Computed values

## SnGe2Si3N8 in Pm
GGA-PBEsol results
static ε_r: 10.5

## half-Heusler ZrCoAs
GGA-PBEsol results
static ε_r: 26.6